monoclinic K₄MoCO₆ [C2] by B3LYP -> calculated E_g 2.10 eV
monoclinic CoPdGe₂ [P2₁], using the RuPdGe₂ cell parameters by PBEsol -> calculated E_g 0.00 eV